DFT results

Task: estimate the r²SCAN+rVV10 with HSE06 band edges result for Cr on Ge's site in cristobalite-like GeSe2 (space group I-42d) (remark: this method missed its lab check on levels).
Answer: ZPL position for hole capture by a center of charge -1 1.21 eV, relaxation energy E_rel (hole capture, initial charge -1) 0.33 eV, ⟨ħω⟩ (h⁺ capture, initial q = -1) 18 meV, lower bound on the Huang–Rhys factor S for hole capture in charge state -1 18.2, classical hole capture barrier (q = -1) 0.60 eV and emission FWHM at room temperature for hole capture in charge state -1 0.31 eV

Task: estimate the r²SCAN result for N-decorated O vacancy near the interface of amorphous Al2O3 on amorphous InGaZnO4 (5.1 Å into the amorphous Al2O3 from interface 2) (remark: one site in one model; a metastable level in HSE06; includes a wider rearrangement of the stack; an unsure charge correction; the same calculation in HSE06 missed its lab check).
Answer: (+4/+3) charge transition level above the a-InGaZnO4 VBM 1.01 eV

Task: estimate the HISS result for oxygen interstitial in low-density a-InGaZnO4 with a density of 4.75 g cm⁻³ (at a site where it rests at charge 0 as a peroxide ion, with O bonded to Zn at 1.95 Å, In at 2.15 Å, and O bonded to Zn at 2.12 Å, In at 2.29 Å, In at 2.31 Å) (remark: a learned potential made the glass; not checked against measurements, and a related check on crystals missed; one site in one model).
Answer: transition level ε(0/2-) measured down from the CBM 1.35 eV and transition level ε(0/2-) measured from the VBM 2.20 eV

Task: estimate the unimolecular rate theory on CCSD(T)//PBE0-D3(BJ) result for gaseous cyclo[C(CCH2)CHCHCHCH] (10 Pa in 100 Pa of N2) (remark: the same calculation in ωB97M-V missed its lab check on main-group rates; faster routes may be missing).
Answer: log10(k_max / s⁻¹) for total one-step unimolecular decomposition at 100 °C, with k_max an upper bound -31.2, log10(k_max / s⁻¹) for total one-step unimolecular decomposition at 200 °C, with k_max an upper bound -21.0, log10(k_max / s⁻¹) for total one-step unimolecular decomposition at 300 °C, with k_max an upper bound -14.3, log10(k_max / s⁻¹) for total one-step unimolecular decomposition at 400 °C, with k_max an upper bound -9.6 and conservative (lower-bound) decomposition temperature, total one-step unimolecular rate of 0.01 s⁻¹ 665 °C

Task: estimate the transition-state theory on optB88-vdW//r²SCAN+rVV10 result for the reaction [C4H10O3P]H* + Hf(NEtMe)4 → [C4H10O3P]Hf(NEtMe)3* + HNEtMe (Hf(NEtMe)4 = tetrakis(ethylmethylamido)hafnium) at a full inhibitor layer of butylphosphonic acid (bound by BuPO3H2 → PC4H10O3* + ½ H2; 5.7 per nm²) on bare Ru(0001) (1.57 nm² cell, gas at 10 Pa) (remark: not checked against measurements; a lower path may exist; from a constrained structure, not a true saddle; the final products' energy is unknown; the reference layer relaxed to a lower form; with estimated vibrations).
Answer: log10 of the net rate per site in s⁻¹ at 150 °C, ignoring competing reactions -80.2, log10 of the net rate per site in s⁻¹ at 250 °C, ignoring competing reactions -66.2 and log10 of the net rate per site in s⁻¹ at 350 °C, ignoring competing reactions -56.7

Task: estimate the r²SCAN+rVV10 result for Pd atom adsorbed on the surface of a freestanding 1T-PtSe2 monolayer (remark: not checked against measurements).
Answer: ΔHf(q = 0) vs fcc Pd 1.73 eV

Q: What does PBEsol give for Al3 Zr4 (space group P6/mmm, no. 191) (r2SCAN structure)?
A: The G/A (ballistic) across (0001) is 0.523 ×10¹⁵ S/m², the G/A (ballistic) across (10-10) is 0.370 ×10¹⁵ S/m², the G/A (ballistic) across (11-20) is 0.367 ×10¹⁵ S/m² and the G/A (ballistic) across (10-11) is 0.506 ×10¹⁵ S/m².

Q: What does r²SCAN+rVV10 give for wurtzite Al0.75Sc0.25N with B on 8.33% of the cation sites (stress-free, one quasi-random Al32Sc12B4N48 cell)?
A: The √(C33^D/ρ) is 9.36 km/s.

Q: What does HSE06-D3(BJ)//r²SCAN+rVV10 give for the reaction O-H* + Hf(NMe2)4 → O-Hf(NMe2)3* + HNMe2 (Hf(NMe2)4 = tetrakis(dimethylamido)hafnium) on hydroxylated (0001) surface of wurtzite ZnO with 5.6 bridging OH groups per nm² (1.08 nm² cell) (remark: not checked against measurements; the polar slab has an unscreened field)?
A: The reaction energy to the adsorbed products, relative to the separated reactants is -3.78 eV, the net reaction energy with reactants and products at infinite separation is -2.85 eV, the ΔE, separated reactants → separated products, annealed surface is -3.63 eV and the product desorption energy is 0.93 eV.

Q: What does TASK on r²SCAN geometries give for N-doped SiGe (F-43m, 7.3×10²⁰ cm⁻³, 3.12% of Ge sites substituted) (ordered alloy, periodic array of neutral dopants, at the undoped r2SCAN lattice, site symmetry 3m, no spin-orbit coupling) (remark: not checked against measurements)?
A: The energy of the L valley above the CBM (undoped) is 0.541 eV.

Q: What does scalar-relativistic ωB97M-V give for the Ag–Sn pair (neutral atoms, isolated) (lowest electronic state found, classical scattering by the repulsive part of the potential, by centre-of-mass energy) (remark: not checked against measurements)?
A: The σMT(E = 100 eV) is 5.39 Å², the σMT(E = 300 eV) is 3.52 Å², the σMT(E = 1000 eV) is 1.97 Å² and the σMT(E = 3000 eV) is 1.08 Å².

Q: What does dielectric-dependent range-separated hybrid r²SCAN give for Cu adatom on a freestanding h-BN monolayer?
A: The thermodynamically stable charge state with the Fermi level at mid-gap is 0.00 e, the upper limit of the stable charge-state range is 1 e and the lowest accessible stable charge state q is -1 e.